First-principles data

Q: What does r²SCAN+rVV10 give for Sr2Sc2Bi2S (I4/mmm)?
A: The Im ε_inter at ħω = 3 eV is 9.8 and the Im ε_inter at ħω = 5 eV is 6.4.

Q: What does r2SCAN give for SrLaMg2Rh (P4/mmm)?
A: The Im ε_inter at ħω = 0.5 eV is 53, the Im ε_inter at ħω = 0.75 eV is 24, the Im ε_inter at ħω = 1 eV is 27, the Im ε_inter at ħω = 1.25 eV is 13, the Im ε_inter at ħω = 1.5 eV is 10 and the Im ε_inter at ħω = 2 eV is 9.6.

Q: What does r2SCAN give for HfZn2 (P63/mmc)?
A: The Im ε_inter at ħω = 0.5 eV is 63, the Im ε_inter at ħω = 0.75 eV is 30, the Im ε_inter at ħω = 1 eV is 52, the Im ε_inter at ħω = 1.25 eV is 33, the Im ε_inter at ħω = 1.5 eV is 26 and the Im ε_inter at ħω = 2 eV is 14.

Task: estimate the r2SCAN result for V2ReRu (P4/mmm).
Answer: Im ε_inter at ħω = 3 eV 29 and Im ε_inter at ħω = 5 eV 15